Simulation summary

At the optB88-vdW on rev-vdW-DF2 geometries level, an ordered monolayer of the thiol C2H6S (R-SH → RS* + ½ H2, R = ethyl) on clean NiAl(110) (remark: not checked against measurements; a small difference, which magnifies errors) shows a reaction energy per added molecule (on going from 3.46 to 4.33 per nm², negative if favourable) of -1.2 eV.

According to rev-vdW-DF2, an ordered monolayer of the thiol C2H6S (R-SH → RS* + H*, R = ethyl, H* on a surface anion) on clean rutile TiO2 (110) surface (remark: not checked against measurements; sensitive to the slab's thickness; a small difference, which magnifies errors; at one density or more, protons moved, so the layer isn't quite the equation's product) has a reaction energy per added molecule (on going from 2.61 to 3.49 per nm², negative if favourable) of -0.9 eV.

According to rev-vdW-DF2, an ordered monolayer of the amine C18H39N (R-NH2 → RNH2*, R = octadecyl) on bare MgO(100) (remark: not checked against measurements; a small difference, which magnifies errors) has a reaction energy per added molecule (on going from 3.25 to 3.79 per nm², negative if favourable) of -2.1 eV and a reaction energy per added molecule (on going from 3.79 to 4.55 per nm², negative if favourable) of -2.3 eV.

According to optB88-vdW on rev-vdW-DF2 geometries, an ordered monolayer of the thiol C4H10S (R-SH → RS* + H*, R = butyl, H* on a surface anion) on bare tetragonal SrTiO3(001), SrO-ended (remark: not checked against measurements; a small difference, which magnifies errors; at one density or more, protons moved, so the layer isn't quite the equation's product) has a reaction energy per added molecule (on going from 3.30 to 4.95 per nm², negative if favourable) of -1.3 eV.

At the optB88-vdW on rev-vdW-DF2 geometries level, an ordered monolayer of the phosphonic acid C2H7O3P (R-PO(OH)2 → RPO3H* + ½ H2, R = ethyl) on bare Cu(111) (remark: not checked against measurements; a small difference, which magnifies errors) shows a reaction energy per added molecule (on going from 4.55 to 5.21 per nm², negative if favourable) of -1.0 eV.

According to rev-vdW-DF2, an ordered monolayer of the sulfonic acid C6H6O3S (R-SO3H → RSO3* + ½ H2, R = phenyl) on pristine (0001) facet of Ru (remark: not checked against measurements; a small difference, which magnifies errors) has a reaction energy per added molecule (on going from 3.17 to 3.97 per nm², negative if favourable) of -2.7 eV and a reaction energy per added molecule (on going from 3.97 to 4.54 per nm², negative if favourable) of -2.3 eV.

At the BEEF-vdW on rev-vdW-DF2 geometries level, an ordered monolayer of the thiol C18H38S (R-SH → RS* + ½ H2, R = octadecyl) on pristine (110) facet of W (remark: not checked against measurements; a small difference, which magnifies errors) shows a reaction energy per added molecule (on going from 3.54 to 4.04 per nm², negative if favourable) of -3.0 eV and a reaction energy per added molecule (on going from 4.04 to 4.72 per nm², negative if favourable) of -3.3 eV.

At the BEEF-vdW on rev-vdW-DF2 geometries level, an ordered monolayer of the thiol C18H38S (R-SH → RS* + ½ H2, R = octadecyl) on clean ZrN(100) (remark: not checked against measurements; a small difference, which magnifies errors) shows a reaction energy per added molecule (on going from 3.18 to 3.82 per nm², negative if favourable) of -3.2 eV and a reaction energy per added molecule (on going from 3.82 to 4.77 per nm², negative if favourable) of -3.1 eV.

At the rev-vdW-DF2 level, an ordered monolayer of the carboxylic acid C7H6O2 (R-COOH → RCOO* + ½ H2, R = phenyl) on pristine (111) facet of Rh (remark: not checked against measurements; a small difference, which magnifies errors) shows a reaction energy per added molecule (on going from 3.22 to 4.02 per nm², negative if favourable) of -1.6 eV and a reaction energy per added molecule (on going from 4.02 to 4.60 per nm², negative if favourable) of -1.0 eV.

At the optB88-vdW on rev-vdW-DF2 geometries level, an ordered monolayer of the sulfonic acid C12H26O3S (R-SO3H → RSO3* + H*, R = dodecyl, H* on a surface anion) on clean rutile SnO2 (110) surface (remark: not checked against measurements; sensitive to the slab's thickness; a small difference, which magnifies errors) shows a reaction energy per added molecule (on going from 2.33 to 3.11 per nm², negative if favourable) of -3.4 eV.

According to r2SCAN+rVV10 on rev-vdW-DF2 geometries, an ordered monolayer of the carboxylic acid C13H26O2 (R-COOH → RCOO* + ½ H2, R = dodecyl) on pristine (111) facet of Ni (remark: not checked against measurements; a small difference, which magnifies errors) has a reaction energy per added molecule (on going from 3.85 to 4.81 per nm², negative if favourable) of -2.1 eV and a reaction energy per added molecule (on going from 4.81 to 5.50 per nm², negative if favourable) of -2.0 eV.

According to rev-vdW-DF2, an ordered monolayer of the carboxylic acid C7HF5O2 (R-COOH → RCOO* + H*, R = pentafluorophenyl, H* on a surface anion) on bare monoclinic HfO2(-111) (remark: not checked against measurements; a small difference, which magnifies errors) has a reaction energy per added molecule (on going from 2.29 to 3.44 per nm², negative if favourable) of -2.6 eV.

At the rev-vdW-DF2 level, an ordered monolayer of the phosphonic acid C11H25O3P (R-PO(OH)2 → RPO3H* + ½ H2, R = undecyl) on bare Ir(111) (remark: not checked against measurements; a thicker slab probably binds a little more strongly; a small difference, which magnifies errors) shows a reaction energy per added molecule (on going from 3.93 to 4.49 per nm², negative if favourable) of -2.1 eV and a reaction energy per added molecule (on going from 4.49 to 5.24 per nm², negative if favourable) of -1.4 eV.

At the r2SCAN+rVV10 on rev-vdW-DF2 geometries level, an ordered monolayer of the sulfonic acid C4H10O3S (R-SO3H → RSO3* + H*, R = butyl, H* on a surface anion) on clean AlN(10-10) (remark: not checked against measurements; a small difference, which magnifies errors) shows a reaction energy per added molecule (on going from 2.59 to 3.24 per nm², negative if favourable) of -5.9 eV and a reaction energy per added molecule (on going from 3.24 to 4.32 per nm², negative if favourable) of -2.8 eV.

At the rev-vdW-DF2 level, an ordered monolayer of the phosphonic acid C18H39O3P (R-PO(OH)2 → RPO3H* + H*, R = octadecyl, H* on a surface anion) on clean RuO2(110) (remark: not checked against measurements; r2SCAN+rVV10's magnetism here may be an artefact; a small difference, which magnifies errors; at one density or more, a proton has passed between the heads, so the equation gives their average form; at one density or more, without spin, though the layer may be magnetic) shows a reaction energy per added molecule (on going from 2.55 to 3.40 per nm², negative if favourable) of -2.9 eV.

At the rev-vdW-DF2 level, an ordered monolayer of the thiol C12H23F3S (R-SH → RS* + ½ H2, R = 12,12,12-trifluorododecyl) on bare TiN(100) (remark: not checked against measurements; a small difference, which magnifies errors) shows a reaction energy per added molecule (on going from 3.20 to 3.74 per nm², negative if favourable) of -1.8 eV and a reaction energy per added molecule (on going from 3.74 to 4.48 per nm², negative if favourable) of -2.5 eV.